GaAl4P5 (space group I-4m2) by r2SCAN -> min. optical phonon freq. at Γ (imag. as negative) 93.36 1/cm, mean clamped-ion dielectric constant 7.704, mean long-wavelength refractive index 2.776, linear birefringence (e-ray index minus o-ray index) -0.006
CaPd5Si (space group P4/mmm) by PBEsol -> min. optical phonon freq. at Γ (imag. as negative) 84.56 1/cm, phonon-induced electrical resistivity parallel to the basal plane at 300 K 9.973 uOhm cm, c-axis resistivity due to electron-phonon scattering at 300 K 9.122 uOhm cm, λep 0.132, electron mean free path at 300 K 21.27 nm
InGaAl2P4 (space group No. 115) by r²SCAN0 -> theoretical direct gap Eg,dir 3.243 eV
ScInCO (space group No. 166) by PBEsol -> ΔHf -1.1 eV/atom